Within r2SCAN+rVV10, a slab model of the monoclinic Hf0.5Zr0.5O2 (111) surface (P21/c, free-standing, 3 cation layers) (alternating Hf/Zr layers, 4 substitution(s) of 2 F for one O per 49 Å² cell on each side) (remark: not checked against measurements; the k-mesh can miss a band edge) is found to have an ionisation energy (mean of both faces) of 10.04 eV, an EA (average of both surfaces) of 5.33 eV and a calculated VBM–CBM gap (counting any surface states) of 4.70 eV.
Within HSE06-D3//r2SCAN+rVV10, NH3 adsorption on GaN(10-10) bearing Ga–NH2 and N–H terminations, one per top atom (adsorbed without dissociation, 1.01/nm²) (remark: not checked against measurements) is found to have a ΔE_ads (negative means binding) of -0.41 eV.
Nitrogen at a substitutional site (N_Ge) in diamond-cubic germanium (Fd-3m) (1×10²⁰ cm⁻³ of defects in the -1 charge state, neglecting phonon-carrier scattering) was studied in HSE06 (partly with r2SCAN force constants) + T-matrix and Boltzmann transport (remark: the same calculation in r2SCAN missed its lab check on dopants that give free carriers; from a small supercell, whose images affect the defect strongly; the force constants are rough), where its average defect scattering rate of 0.5 THz phonons from mass contrast alone equals 0.0066 ns⁻¹, its average defect scattering rate of 1 THz phonons from mass contrast alone equals 0.11 ns⁻¹, its average defect scattering rate of 1.5 THz phonons from mass contrast alone equals 0.61 ns⁻¹, its average defect scattering rate of 2 THz phonons from mass contrast alone equals 3.5 ns⁻¹, its average defect scattering rate of 3 THz phonons from mass contrast alone equals 25 ns⁻¹ and its average defect scattering rate of 4 THz phonons from mass contrast alone equals 44 ns⁻¹.
Within PBEsol, the solute Sn on the (100) surface of Cu (Fm-3m) (unreconstructed, with the step along [011], on the vicinal (9 -1 1) surface with terraces 11.4 Å wide, one Sn per 7.6 Å of step, with Sn attached to the step as an adatom) is found to have a z − z(unrelaxed step edge) of 0.19 Å, a Δx from the unrelaxed step edge (+x towards the lower terrace) of 2.54 Å and a shortest Sn-Cu interatomic distance of 2.62 Å.
oxygen-vacancy–nitrogen complex near the interface of an amorphous Al2O3 film on amorphous InGaZnO4 (0.7 Å into the a-InGaZnO4 from interface 2) was studied in r2SCAN (remark: one site in one model; one charge is only metastable; the glass itself may hold the carrier; includes a wider rearrangement of the stack; an unsure charge correction; the same calculation in HSE06 missed its lab check), where its ε(+2/+1) − E_VBM, a-InGaZnO4 equals -0.27 eV.
Within BEEF-vdW on rev-vdW-DF2 geometries, an ordered monolayer of the silanetriol C12H28O3Si (O-H* + R-Si(OH)3 → O-Si(OH)2R* + H2O, R = dodecyl) on 4H-SiC(0001), with one OH on each top Si atom (packing density 4.88 molecules/nm², 2 per supercell) (remark: not checked against measurements; on the hexagonally stacked one of this polytype's two terraces; the silanes aren't cross-linked) is found to have a monolayer formation energy per molecule from the uncoated substrate and the vapor (negative values favorable) of -0.02 eV.
the aqueous oxidation of the Si-Si bond of SiH3-SiH3 (a cluster model of silicon) by peracetic acid (3 further explicit waters, etchant at 1 mol/L, one-step oxidation) was studied in LC-ωPBE-D3(BJ)/SMD//B3LYP-D4 (remark: this method missed its lab check; the change with temperature is unreliable), where its log10(k_Eyring/s⁻¹) per bond at 80 °C with 1 mol/L etchant equals -8.6.
AlH(CH3)2Cl* → AlH(CH3)2* + Cl* on Al/Co-terminated CoAl(110) was studied in rev-vdW-DF2 (remark: this method puts whole depositions too far uphill), where its reaction energy E_rxn, non-interacting separate adsorbates equals -0.55 eV.